First-principles data

rev-vdW-DF2 gives one Ti atom filling a single Al vacancy in the top atomic layer of the Al-terminated (110) facet of Al3Ti a height of Ti above the clean surface's top atoms of 0.09 Å, a displacement of Ti from the lattice site of 0.09 Å, a distance from Ti to the nearest Al of 2.68 Å, a distance from Ti to the nearest Ti of 2.85 Å, a Bader charge of Ti of 0.55 e and a largest displacement of a host atom of 0.06 Å.
rev-vdW-DF2 predicts that Ti substituting for one Ir atom at a depth of 4.4 Å in Al/Ir-terminated IrAl(110) has a height of Ti above the clean surface's top atoms of -4.26 Å, a displacement of Ti from the lattice site of 0.17 Å, a distance from Ti to the nearest Al of 2.69 Å, a distance from Ti to the nearest Ir of 2.78 Å, a Bader charge of Ti of 1.13 e and a largest displacement of a host atom of 0.18 Å.